ordered Cs1.5Rb0.5Te (P-4m2), neutral tellurium-site vacancy, 24-atom supercell, elemental reference states
functional: DFT-PBEsol
defect formation energy: 3.49 eV

Ta2NbN3 (P6_3/mmc), neutral nitrogen-site vacancy (next to 3 Nb and 3 Ta), 48-atom supercell, elemental reference states
functional: DFT-PBEsol
defect formation energy: 3.60 eV

ordered Cs0.5Rb0.5S (Imm2), neutral cesium-site vacancy, 32-atom supercell, elemental reference states
functional: DFT-r2SCAN
defect formation energy: 3.06 eV

Mg2Y3 (P4/mmm), neutral Y interstitial, 40-atom cell, Y-rich
functional: PET-OMat-S (machine-learned potential)
defect formation energy: 2.53 eV

MnPd14Ag (P4/mmm), neutral boron interstitial, 32-atom supercell, elemental reference states
functional: PET-OMat-S (machine-learned potential)
defect formation energy: -1.21 eV

Ti5Mn4Co (P4/mmm), neutral Co vacancy, 40-atom cell, from the pure elements
functional: MACE-MPA-0 (machine-learned potential)
defect formation energy: 1.89 eV

Ra2CdBi2 (Ibam), neutral Cd interstitial, 30-atom cell, from the pure elements
functional: vdW-DF-cx
remark: doubtful: it includes the strain energy of another functional's geometry
defect formation energy: 0.54 eV

ordered In0.5Ga0.5P0.5Sb0.5 (Pmm2), neutral gallium-site vacancy (next to 2 P and 2 Sb), 32-atom supercell, elemental reference states
functional: r²SCAN+SOC
remark: doubtful: it includes the strain energy of another functional's geometry
defect formation energy: 2.48 eV